{"formula": "Ni substituting for one Mo atom 4.0 Å beneath the stepped Mo(321) surface", "xc": "r2SCAN+rVV10 on rescaled rev-vdW-DF2 geometries", "remark": "the same calculation in rev-vdW-DF2 missed its lab check on pure metals", "formation energy of substitutional Ni with respect to elemental solid Mo and ferromagnetic bulk Ni [eV]": 0.99}
{"formula": "an isolated pair of neutral O and Ne atoms", "case": "lowest electronic state found, relative to the separate atoms", "xc": "scalar-relativistic LDA", "remark": "not checked against measurements", "E_int at R = 0.7 Å [eV]": 62.99, "E_int at R = 0.8 Å [eV]": 35.42, "E_int at R = 0.9 Å [eV]": 20.53, "E_int at R = 1 Å [eV]": 12.33, "E_int at R = 1.1 Å [eV]": 7.691, "E_int at R = 1.2 Å [eV]": 5.021}
{"formula": "amorphous InGaZnO₄ quenched at 3 K/ps", "case": "O atom (bonded to 2 In and 1 Ga; 3.98 Å from the defect) at an O vacancy (charge +2; the missing O was bonded to 2 Ga and 1 Zn; nearest metals Ga at 1.9 Å, Zn at 1.9 Å, Ga at 2.0 Å, Zn at 3.2 Å and Zn at 3.3 Å)", "xc": "LAK on r2SCAN geometries", "remark": "such values missed their lab check; a learned potential made the glass", "¹⁷O quadrupole coupling constant (C_Q) [MHz]": 4.37}
{"formula": "gas-phase reaction BFCl2 → BCl2 + F", "xc": "r2SCAN-D4//PBE0-D3(BJ)", "remark": "not checked against measurements", "DH_298 (bond dissociation enthalpy) [kJ/mol]": 671.6}
{"formula": "SiO₂(101) surface in the α-cristobalite phase with a silanol number of 4.9 OH/nm² (single silanols)", "case": "etch step (*O)3Sn(OH) + HF(g) → (*O)3SnF + H2O(g) (HF replacing OH; Sn in place of the reacting Si atom), simulation box with 1.63 nm² in-plane area", "xc": "HSE06-D3(BJ)//r2SCAN+rVV10 with a CCSD(T) cluster correction", "remark": "not checked against measurements; a lower adsorbed state, with the proton already passed, may exist", "adsorption energy ΔE_ads of the unreacted species (more negative = more strongly bound) [eV]": -0.54}
{"formula": "oxygen vacancy (V_O) in the vicinity of the Al₂O₃/Si(001) interface", "case": "Al₂O₃ on the top face of Si(001), site bonded to 4 Al in the amorphous Al₂O₃, 5.4 Å from interface 1", "xc": "TASK", "remark": "one site in one model; one charge is only metastable; not converged with the cell's size; a lower structure may be missing; the same calculation in HSE06 missed its lab check", "trap energy ET − EV for the +2/+1 transition, referenced to the Si valence band [eV]": 1.99, "trap energy ET − EV for the +2/0 transition, referenced to the Si valence band [eV]": 1.70}
{"formula": "amorphous oxide with a metal composition of In:Ga:Zn = 2:1:1", "case": "O atom (bonded to 2 In, 1 Ga and 1 Zn; 3.19 Å from the defect) at interstitial H (charge -1; as a hydroxyl; nearest metals Ga at 2.4 Å, Zn at 2.5 Å, In at 2.6 Å, Zn at 2.7 Å and Ga at 3.1 Å)", "xc": "DFT (r2SCAN)", "remark": "not checked against measurements; a learned potential made the glass; metals trap two of the electrons, and in HSE06 such forms are almost never as stable as charge +1; includes a lasting rearrangement of the glass; without the cell's charged background, about 0.2 eV higher per unit of positive charge; with the core hole its sign may differ", "O 1s binding energy shift in the initial-state approximation, relative to the O mean in the pristine film [eV]": -0.09, "ΔEB(O 1s, initial state) with respect to the same site in the defect-free cell [eV]": -0.05}
{"formula": "titanium nitride (TiN)", "sg": "Fm-3m, no. 225", "case": "under (111)[-1-12] shear, all other stress components relaxed", "xc": "RPBE", "remark": "not checked against measurements; in r2SCAN an instability sets in before the peak", "engineering shear strain γ at the ideal shear strength [%]": 24.5}
{"formula": "[IrCl(H₂O)₅]3+ in water", "case": "octahedral, spin multiplicity 2", "xc": "ωB97M-V/SMD//B3LYP-D4 with no outer waters", "WBO(Ir–Cl)": 0.91, "minimum iridium–water Wiberg bond index": 0.37, "max. WBI(Ir–OH2)": 0.47}
{"formula": "single Mo adatom on Ag(1 ML, pseudomorphic)/W(110)", "xc": "r2SCAN+rVV10", "remark": "not checked against measurements; the clean slab's structure differs between functionals; the added element's arrangement is assumed", "adatom migration barrier for hopping in the most favorable direction [eV]": 0.187}
{"formula": "N₂/Ir(111)", "xc": "rev-vdW-DF2", "remark": "this method missed its lab check on binding energies", "free energy of adsorption with harmonic vibrational contributions at 200 °C and 10 Pa [eV]": 0.50, "free energy of adsorption with harmonic vibrational contributions at 300 °C and 10 Pa [eV]": 0.73, "free energy of adsorption with harmonic vibrational contributions at 400 °C and 10 Pa [eV]": 0.95}
{"formula": "beta-Ga2O3", "sg": "C2/m", "case": "Rh on Ga's site, in its lowest form at each charge", "xc": "hybrid DFT (HSE06)", "remark": "not checked against measurements", "ε(+/0) − Ev [eV]": 1.51, "dε(+1/0)/dP, referenced to the VBM [meV/GPa]": 6, "pressure coefficient of the (+1/0) transition level relative to the conduction band, as depth below the CBM [meV/GPa]": 40}
{"formula": "gaseous Zr(OMe)3(SMe)⁺", "case": "doublet, cation of: (methanethiolato)trimethoxozirconium", "xc": "ωB97X-D3(BJ)", "Zr partial atomic charge (Hirshfeld) [e]": 0.88, "charge on each OCH3 ligand (Hirshfeld) [e]": -0.11, "Hirshfeld charge on the methanethiolato ligand [e]": 0.45, "Hirshfeld spin population on the Zr atom": 0.03, "spin population on each methoxido ligand from Hirshfeld analysis": 0.01, "Hirshfeld spin population on the methanethiolato ligand": 0.95}
{"formula": "indium phosphide (InP)", "sg": "F-43m, no. 216", "case": "under uniaxial tension along [111], all other stress components relaxed", "xc": "DFT (r2SCAN)", "volume strain εV in tension at ε = 1% [%]": 0.5, "volume strain εV in tension at ε = 2.5% [%]": 1.4, "volume strain εV in tension at ε = 5% [%]": 2.8, "volume strain εV in tension at ε = 7.5% [%]": 4.5, "volume strain εV in tension at ε = 10% [%]": 6.3, "volume strain εV in tension at ε = 12.5% [%]": 8.2}
{"formula": "N_O defect in amorphous In₂O₃", "case": "O site with In nearest neighbors at 2.12, 2.13, 2.26 and 2.36 Å before doping, EC − EF = 0, energies referred to ½N₂ and ½O₂", "xc": "HISS", "remark": "a learned potential made the glass; not checked against measurements, and a related check on crystals missed; a single hole may be bound too weakly; one site in one model", "formation energy in charge state 0 [eV]": 5.02}
{"formula": "titanium trialuminide (TiAl₃)", "sg": "I4/mmm, no. 139", "case": "V_Al–C complex, energetically preferred site on the aluminum sublattice, carbon adjacent to 2 Ti and 3 Al", "xc": "DFT (r2SCAN)", "remark": "rough, from a coarse k-mesh", "relaxation volume [Å³]": 1.8}